First-principles data

ordered LaAl₀.₅In₀.₅Ge₀.₅Si₀.₅ (Imm2), +1.5% uniaxial strain along [100] by PET-OMat-S (machine-learned potential) => volume per atom 24.9 A^3/atom
TiTaWN₃ (titanium tantalum tungsten nitride) (Pm) by LDA (remark: doubtful: it includes the strain energy of another functional's geometry) => ΔEf -1.47 eV atom⁻¹
Ti₂NbVSi₄ (titanium niobium vanadium silicide) (Pmmm), -3% biaxial strain in the (001) plane by PBEsol => density of states within about 0.2 eV of the Fermi energy 0.591 states/eV per atom, E_strain 12.05 meV/atom, mean in-plane normal stress in the tension-positive convention -5.028 GPa
Gd5B8Ge2 (P4/mbm) by PBE+U => maximum site-projected spin moment 6.960 Bohr magnetons
CuScF2Cl2 (P4mm) by PBE+D3(BJ) => volume per atom 16.6 A^3/atom
strontium titanate (Amm2), +2% biaxial strain in the (010) plane by PBEsol => E_strain 10.31 meV/atom, mean in-plane normal stress in the tension-positive convention 6.648 GPa
TiVCu3Cd3 (P4mm) by PBEsol => magnetic moment 0.06 μB/atom
CoNiO₂ (cobalt nickel oxide) (P4/mmm) by PBEsol (remark: not the ground state) => theoretical band-gap energy 0.00 eV